We ran r²SCAN+rVV10 on the reaction Si-CH3 + HF → Si-F + CH4 of one molecule with one Si-CH3 bond in OSG (SiCOH) with two methyl groups per three Si atoms (modeled as Si₂₇C₁₈O₄₅H₅₄) (at one 1.84 Å bond picked for a low product, with the attacked Si bonded to 3 O and 1 C, and the leaving C to 3 H and 1 Si at angles of 107°, 112° and 113° to the bond) (remark: the glass is a bond-switching model) and found that its computed zone-center band gap of the bare supercell before adding the molecule is 6.13 eV, its computed Γ-point band gap of the supercell in the pre-reaction complex is 6.14 eV, its computed band gap E_g at Γ for the transition structure is 6.04 eV and its computed Γ-point band gap of the product supercell is 6.17 eV. We ran DFT (r2SCAN) on the palladium–vacancy pair (Pd_Ag–V_Ag) in face-centered cubic elemental silver (in the lowest form on its migration path) (remark: a rival form or path lies close; the same calculation in PBEsol missed its lab check) and found that its lowest principal value of the force dipole tensor (positive when it dilates the crystal) is -5.6 eV, its median of the three elastic dipole tensor eigenvalues (positive when the crystal tends to expand) is -5.5 eV and its highest principal component of the elastic dipole tensor, P_max (positive for expansion of the host) is -5.5 eV.